DFT (PBEsol) predicts that the (0001) surface of EuHg3 [P63/mmc] (5.0 Å film) (remark: not the ground state) has a surface energy per unit area of 0.62 J m⁻².
DFT (PBEsol) predicts that NiAu₂CuSn₂ (010) [Immm, #71] (8.3 Å thick) has a surface energy per unit area of 0.97 J m⁻².
SOGGA gives an Al-on-Ge substitution in Cr₂CoGe [F4̄3m, #216] (substituted fraction x = 1/8) (remark: doubtful) an average DOS within approximately ±0.4 eV of the Fermi level of 0.965 states/eV per atom, a degree of spin polarisation around E_F of 67.50 %, a total magnetization of the cell of 7.319 Bohr magnetons and a largest on-site spin moment of 1.692 Bohr magnetons.
evGW0@r2SCAN predicts that Ba₄As₂ClI [P2/m, #10] has a calculated maximum bandgap in the neighbourhood of the Fermi energy of 2.042 eV and a calculated occupied-unoccupied gap of 2.042 eV.
hybrid DFT (HSE06) predicts that SnGeBi₂Se₅ (010) [Cm, #8] (5.8 Å thick) has a calculated minimum direct band gap of 1.810 eV.
DFT (PBEsol) gives YNi₄Sn₆ (100) [I4̄2m, #121] (10.1 Å thick) a work function of 4.36 eV.
PBEsol+DMFT gives Co₂PtNi₃ (0001) [R3̄m, #166] (6.2 Å thick) a largest persistent d-electron local moment in the paramagnet of 1.464 Bohr magnetons, a largest instantaneous d-electron local moment of 1.836 Bohr magnetons and a m*/m_band of 3.343.
DFT (PBEsol) gives the (010) surface of NaSO2Br [P21/m] (5.5 Å film) an electron affinity χ of 4.58 eV.